Simulation summary

Crystal & Case & Method & Remark & Result \\
\hline
uncovered amorphous HfO$_{2}$ surface & etch step *HfF + HF(g) → *HfF-F + H (on 1 O) (HF splitting its H-F bond; once the site has reacted with 1 HF), 1.19 nm² slab cell & r2SCAN+rVV10 & one patch of a glass that a learned potential made & zero-point energy contribution to the activation energy from the adsorbed state -0.08 eV; ΔZPE of the transition state relative to the separated reactants 0.00 eV; zero-point energy change upon adsorption prior to reaction 0.08 eV; difference in zero-point vibrational energy between the product and the separated reactants 0.12 eV \\
otherwise H-passivated Si(110) surface & reaction SiH2Cl2(g) → SiH2Cl* + Cl* (dissociative adsorption) at two bonded surface atoms (bare Ge and bare Ge), in-plane supercell area 1.25 nm² & r2SCAN+rVV10 & - & ZPE contribution to the surface reaction barrier E$_{a}$, referenced to the adsorbed reactant -0.01 eV; ZPE(TS) − ZPE(separated reactants) 0.00 eV; ZPE shift of the initial-state adsorption energy (before reaction) 0.02 eV; zero-point vibrational contribution to the energy of reaction, with the separated reactants as the zero of energy and the product as the final state 0.03 eV \\
β-Si$_{3}$N$_{4}$(0001) with 6.0 × 10¹⁴ NH$_{2}$/cm² and 6.0 × 10¹⁴ NH/cm² & etch step (*N)ZrF3 + H2O(g) → *NH + ZrF3(OH)(g) (H2O breaking the last Zr-N back bond; once the site has reacted with 2 HF; Zr in place of the reacting Si atom; the site also has a dative bond to *NH2), A$_{cell}$ = 1.50 nm² & r2SCAN+rVV10 & - & zero-point contribution to the activation barrier measured from the adsorbed reactant -0.09 eV; ΔZPE (separated reactants → TS) 0.02 eV; zero-point energy term in the adsorption energy of the pre-reaction complex 0.12 eV; ZPE correction to the reaction energy (separated reactants → separated products) -0.02 eV \\
hydroxylated (101) surface of α-cristobalite SiO$_{2}$, 4.9 OH nm⁻², all single silanols & reaction Hf-O-H* + Sn(NMe2)4 → Hf-O-Sn(NMe2)3* + HNMe2 (next cycle's ligand exchange; following O-H* + HfCl4 → O-HfCl3* + HCl and then O-HfCl3* + H2O → O-HfCl2(OH)* + HCl and then O-HfCl2(OH)* + H2O → O-HfCl(OH)2* + HCl and then O-HfCl(OH)2* + H2O → O-Hf(OH)3* + HCl; the grafted Hf is bonded to one O and one OH of the surface), in-plane supercell area 1.63 nm² & r2SCAN+rVV10 & - & ZPE contribution to the surface reaction barrier E$_{a}$, referenced to the adsorbed reactant -0.07 eV; ZPE(TS) − ZPE(separated reactants) -0.06 eV; ZPE shift of the initial-state adsorption energy (before reaction) 0.01 eV; ZPE correction to the reaction energy, separated reactants → separated products 0.01 eV \\
H-terminated InN(0001) apart from the reaction site & reaction NH3(g) + CH3* → NH2* + CH4(g) (exchange with a surface group; the molecule's H atom bonds to the surface group's C atom, and the rest of the molecule stays on the surface) at a surface In atom, H-covered to 0.75 monolayer, next to an H-covered In, 1.30 nm² periodic surface cell & r2SCAN+rVV10 & - & ZPE contribution to the surface reaction barrier E$_{a}$, referenced to the adsorbed reactant -0.16 eV; ZPE(TS) − ZPE(separated reactants) -0.04 eV; ZPE shift of the initial-state adsorption energy (before reaction) 0.12 eV; ZPE correction to the reaction energy, separated reactants → separated products 0.04 eV \\
clean InAs(110) & reaction Al (adatom) + In (top layer) → Al (top layer) + In (adatom) (an adatom's exchange into the top layer), 1.57 nm² cell & r2SCAN+rVV10 & its electronic state is in doubt & change in activation barrier due to zero-point energy -0.01 eV; zero-point correction to ΔE$_{rxn}$ 0.01 eV \\
uncovered Mo(110) surface & reaction SiH4 → SiH3* + H* (dissociative adsorption), in-plane supercell area 1.12 nm² & r2SCAN+rVV10 & - & ZPE contribution to the surface reaction barrier E$_{a}$, referenced to the adsorbed reactant -0.02 eV; ZPE(TS) − ZPE(separated reactants) -0.05 eV; ZPE shift of the initial-state adsorption energy (before reaction) -0.02 eV; zero-point vibrational contribution to the energy of reaction, with the separated reactants as the zero of energy and the product as the final state -0.03 eV \\
H-covered InP(001)-2×2 & reaction AsH3(g) + H* → AsH2* + H2(g) (exchange with a surface group; the molecule's H atom bonds to the surface group's H atom, and the rest of the molecule stays on the surface) at a surface P atom, one H adsorbed on each dimer, 1.39 nm² slab cell & r2SCAN+rVV10 & - & ZPE contribution to the surface reaction barrier E$_{a}$, referenced to the adsorbed reactant -0.06 eV; ZPE(TS) − ZPE(separated reactants) -0.03 eV; ZPE shift of the initial-state adsorption energy (before reaction) 0.03 eV; ZPE correction to the reaction energy, separated reactants → separated products -0.12 eV \\